First-principles data

monoclinic Ca2Si2AsP2Br3 in Cm by PET-OMat-S (machine-learned potential) (remark: doubtful: the cell and its end members may not have kept one structure) -> mixing enthalpy with respect to Cm Ca2Si2As3Br3 and Cm Ca2Si2P3Br3 0.882 meV atom⁻¹